Simulation summary

CeMoN2 (cerium molybdenum nitride) in Pnma, (011)-oriented surface by r²SCAN → surface energy per unit area 1.78 J/m²